{"compound": "TiGeSi", "space_group": "Imm2", "method": "HISS", "volume per atom [Å^3/atom]": 15}
{"compound": "SnGeSi4", "space_group": "I-4m2", "system": "+1.2% [110]/[001] shear strain", "method": "GLLB-SC", "calculated electronic band gap [eV]": 0.6}
{"compound": "GaVO4", "space_group": "Cmcm", "method": "r2SCAN", "remark": "doubtful", "electron band mass [m_0]": 3.37}
{"compound": "SbInF6", "space_group": "R-3", "method": "r2SCAN", "remark": "doubtful", "mass per unit volume [g/cm3]": 4.426, "unit-cell parameter a [Å]": 5.488, "unit-cell edge length c [Å]": 15.13}
{"compound": "TiSi2C3", "space_group": "P3m1", "method": "PBEsol", "E_form [eV atom⁻¹]": -0.1}
{"compound": "Zr2SnS2Se4", "space_group": "P3m1", "method": "HISS", "calculated direct gap Eg,dir [eV]": 2.215}
{"compound": "SrPb2O2Br2", "space_group": "C2/m", "method": "r2SCAN", "remark": "doubtful: it includes the strain energy of another functional's geometry", "E_form [eV atom⁻¹]": -1.8}
{"compound": "LiClF2", "space_group": "P63/mmc", "method": "PBEsol", "E_form [eV atom⁻¹]": -1.7}